First-principles data

Compound	Case	Theory	Remark	Result
surface-fluorinated monoclinic HfO2(001) bearing 7.6 bridging fluorine atoms per square nanometer	C atom (bonded to 3 H and C) of intact adsorbed EtOH, coverage 0.95 per nm²	HSE06 ΔSCF on r²SCAN+rVV10 geometries	its lab check passed, but had no case like this; one of several forms of this termination; the surface is metastable, as it has a lower form	core-level C 1s binding energy (from the vacuum level of the adsorbate-free surface, calibrated to one measured line) 290.99 eV
(101) face of alpha-cristobalite SiO2 carrying 4.9 hydroxyls per square nanometre as single silanols	C atom (in C2H6O2Sb; bonded to 3 H and C) of the adsorbed product of the step O-Sb(OEt)2* + H2O → O-Sb(OH)(OEt)* + EtOH (earlier: Sb(OEt)3 binds at O-H and loses OEt as EtOH), coverage 0.61 per nm²	PBEsol ΔSCF on r²SCAN+rVV10 geometries	its lab check passed, but had no case like this; the product may have lower forms; less sure, as electrons probably drifted into a level that the hole pulls down	core-level C 1s binding energy (from the vacuum level of the adsorbate-free surface, calibrated to one measured line) 290.60 eV
surface-hydroxylated (0001) α-Al2O3 (areal density of bridging OH = 15.3 nm⁻²)	C atom (in C4H13AlNO; bonded to 2 H, N and C) of the adsorbed product of the step O-AlH2(NEtMe2)* + H2O → O-AlH(OH)(NEtMe2)* + H2 (earlier: AlH3(NEtMe2) binds at O-H and loses H as H2), coverage 0.73 per nm²	r²SCAN ΔSCF on r²SCAN+rVV10 geometries	its lab check passed, but had no case like this; the product may have lower forms	core-level C 1s binding energy (from the vacuum level of the adsorbate-free surface, calibrated to one measured line) 290.05 eV
OH- and NH-covered beta-phase Si3N4(0001) (6.0 and 6.0 per nm², respectively)	C atom (in C12H33N4Zr; bonded to 3 H and N; C-N 1.45 Å) of reacted Zr(NEtMe)4 (turned into C12H33N4Zr (with H from the slab, on O)), coverage 0.67 per nm²	r²SCAN ΔSCF on r²SCAN+rVV10 geometries	its lab check passed, but had no case like this; the surface is metastable, as it has a lower form; other products may be lower	core-level C 1s binding energy (from the vacuum level of the adsorbate-free surface, calibrated to one measured line) 290.53 eV
amorphous InGaZnO4 with 6.9 OH per nm²	C atom (in C2H6AlO; bonded to 2 H, C and Al) of the adsorbed product of the step O-AlEt2* + H2O → O-AlEt(OH)* + C2H6 (earlier: AlEt3 monomer binds at O-H and loses Et as C2H6), coverage 0.86 per nm²	HSE06 ΔSCF on r²SCAN+rVV10 geometries	its lab check passed, but had no case like this; one small patch, and a learned potential made the glass; the surface is metastable, as it has a lower form; the product may have lower forms	core-level C 1s binding energy (from the vacuum level of the adsorbate-free surface, calibrated to one measured line) 287.89 eV
hydroxylated hexagonal La2O3(0001), with 10.0 OH per nm²	C atom (in C4H10AlO; bonded to H, O and 2 C) of the adsorbed product of the step O-H* + AlMe2(OiPr) → O-AlMe(OiPr)* + CH4, coverage 0.83 per nm²	PBEsol ΔSCF on r²SCAN+rVV10 geometries	its lab check passed, but had no case like this; one of several forms of this termination; the surface is metastable, as it has a lower form; the product may have lower forms; a little less sure, as it converged slowly	core-level C 1s binding energy (from the vacuum level of the adsorbate-free surface, calibrated to one measured line) 290.36 eV
hydroxylated monoclinic ZrO2(-111) surface (4.5 bridging OH/nm²)	C atom (bonded to 3 H and C; C-C 1.54 Å; one of 2 alike) of intact adsorbed AlEt3, coverage 0.75 per nm²	HSE06 ΔSCF on r²SCAN+rVV10 geometries	its lab check passed, but had no case like this; a bond of the surface opens	core-level C 1s binding energy (from the vacuum level of the adsorbate-free surface, calibrated to one measured line) 289.09 eV
hydroxylated wurtzite ZnO(0001), with 5.6 bridging OH per nm²	C atom (bonded to H and 2 C; one of 4 alike) of intact adsorbed HfCp(NMe2)3, coverage 0.92 per nm²	HSE06 ΔSCF on r²SCAN+rVV10 geometries	its lab check passed, but had no case like this; the slab has an unscreened polarization field; partly dissociated, with a bond stretched by over 18%; the slab's own field lowers the top's lines by roughly 0.2 eV against the substrate's; a bond of the surface opens	core-level C 1s binding energy (from the vacuum level of the adsorbate-free surface, calibrated to one measured line) 286.22 eV
0.25 ML O(hcp)/Ru(0001)-(2×2)	C atom (bonded to 2 H, O and C; one of 3 alike) of intact adsorbed (3-aminopropyl)triethoxysilane, coverage 0.57 per nm²	RPBE ΔSCF on r²SCAN+rVV10 geometries	its lab check passed, but had no case like this; the hole is probably overscreened in this small cell	core-level C 1s binding energy (from the Fermi level, calibrated to one measured line) 287.23 eV
NH-terminated TiN(111) (1 ML of NH on the sites of the next N layer)	C atom (in C2H6Ga; bonded to 3 H and Ga; one of 2 alike) of the adsorbed product of the step N-H* + GaMe3 → N-GaMe2* + CH4, coverage 1.08 per nm²	PBEsol ΔSCF on r²SCAN+rVV10 geometries	its lab check passed, but had no case like this; an idealized termination; the product may have lower forms; the hole is probably overscreened in this small cell	core-level C 1s binding energy (from the Fermi level, calibrated to one measured line) 284.47 eV